{"compound": "Co2SrN2", "space_group": "#140", "system": "V_Co (q = 0) center, 30-atom host supercell, chemical potentials taken from the elemental phases", "method": "PBEsol", "ΔEf [eV]": 1.32}
{"compound": "V2Sc2O7", "space_group": "#12", "system": "(010) slab, 13.3 Å thick film", "method": "HSE06", "remark": "doubtful", "electron affinity χ [eV]": 2.55}
{"compound": "Bi2PbS4", "space_group": "#166", "method": "rVV10", "direction-averaged hole mass mh (harmonic mean) [m₀]": 0.418, "modulus of rigidity (Hill average) [GPa]": 23.83, "Hill-averaged Young's modulus [GPa]": 59.98, "second-order elastic constant C11 [GPa]": 90.86, "second-order elastic constant C12 [GPa]": 27.46}
{"compound": "FeCo5Ni2", "space_group": "I4/mmm", "system": "(100) surface, 5.2 Å film", "method": "r2SCAN", "net magnetic moment μ [Bohr magnetons per atom]": 1.77}
{"compound": "pyrite-type lead dioxide", "space_group": "#205", "system": "In_Pb center, 1-in-8 replacement", "method": "LDA", "remark": "doubtful: the pseudopotential, basis or grid may have caused an error", "energy of substitution [eV]": -0.11}
{"compound": "Pt5Pd4", "space_group": "Immm", "system": "(001) surface, 11.7 Å film", "method": "r2SCAN", "electron work function [eV]": 5.51}
{"compound": "La2YNi2B2N3", "space_group": "I4/mmm", "system": "(100) surface, 7.3 Å film", "method": "r2SCAN+rVV10", "electron work function [eV]": 2.88}
{"compound": "Mo4V", "space_group": "#166", "system": "(0001) slab, 8.9 Å thick film", "method": "r2SCAN+SOC", "electronic density of states near the Fermi level (within about 0.2 eV) [states/eV per atom]": 0.910}
{"compound": "Sn4Ni2Ca3", "space_group": "#12", "system": "Ga_Sn center (9-fold site), 1-in-16 replacement", "method": "HSE06", "energy of substitution [eV]": -0.02}
{"compound": "MoZrHfN3", "space_group": "#187", "system": "Ta_Zr center (site 1 of 2), 1-in-8 replacement", "method": "LDA", "electronic density of states near the Fermi level (within about 0.4 eV) [states/eV per atom]": 0.523}
{"compound": "PtTa", "space_group": "#123", "system": "(110) slab, 5.9 Å thick film", "method": "LDA", "electronic density of states near the Fermi level (within about 0.2 eV) [states/eV per atom]": 0.780}
{"compound": "NbGe", "system": "(001)-oriented slab, around 10 angstroms thick, outermost niobium swapped out for tantalum", "method": "HSE06", "electronic density of states near the Fermi level (within about 0.2 eV) [states/eV per atom]": 0.306}
{"compound": "trigonal GST-147", "method": "vdW-DF", "calculated widest band gap in the vicinity of the Fermi level [eV]": 0.317, "calculated ε(lowest unoccupied) − ε(highest occupied) [eV]": 0.317, "lab value": "GeSb4Te7 (amorphous): optical gap = 0.5 eV (film, optical transmission)"}
{"compound": "ZnInGaSe3Te", "space_group": "P1", "system": "neutral Ga-on-Te antisite, 35-atom cell, from the pure elements", "method": "r2SCAN+D4", "remark": "doubtful: it includes the strain energy of another functional's geometry", "ΔEf [eV]": 2.34}
{"compound": "Hf2ZrC2N", "space_group": "P3m1", "system": "B substituting for C (next to 6 Hf), 12.5% B", "method": "PBEsol", "electronic density of states near the Fermi level (within about 0.4 eV) [states/eV per atom]": 0.186}
{"compound": "MgSbSe2I", "space_group": "#12", "system": "(010) slab, 6.1 Å thick film", "method": "LDA", "remark": "doubtful: it includes the strain energy of another functional's geometry", "surface formation energy [J/m2]": 0.67}